First-principles data

Sn3Pt2 (space group P63/mmc), substitutional Ru impurity at the Sn site (10-fold site), x_Ru = 16.7% by LDA -> N(E) within ~0.4 eV of EF 0.644 states/eV per atom